r²SCAN+rVV10 gives the reaction Sr-O + HF → Sr-F + H-O of one molecule with one Sr-O bond in amorphous SrTiO3 (at one 2.55 Å bond picked for a low transition state, with the attacked Sr bonded to 6 O, and the leaving O to 1 Ti and 3 Sr at angles of 93°, 100° and 143° to the bond) (remark: a learned potential made the glass; other bonds change too; the molecule falls apart with no barrier; the attacked bond doesn't fully break) a ZPE-corrected minus uncorrected reaction energy (both measured from the free gas and the empty glass) of 0.08 eV. DFT (r2SCAN) predicts that heavily tellurium-doped 4H-SiC (P6_3mc) with 0.781% carbon-site substitution (3.8×10²⁰ cm⁻³) (periodic array of neutral dopants, hexagonal site beside 4 Si, at the undoped r2SCAN lattice, site symmetry m, no SOC) (remark: not checked against measurements; another form is close in energy, and other methods may prefer it) has a calculated band center of the second-lowest in-gap dopant band relative to E_VBM of 2.03 eV, a calculated lower band edge of the next-to-lowest impurity band in the gap, above E_V of 1.78 eV, a calculated top of the second-lowest impurity band in the gap above the valence band edge of 2.16 eV, an electron occupancy of the next-to-lowest impurity band in the gap of 100 %, a Te projection of the second impurity band up from the bottom of the gap of 5 % and a Te-neighbor share of the second-lowest in-gap impurity band of 24 %.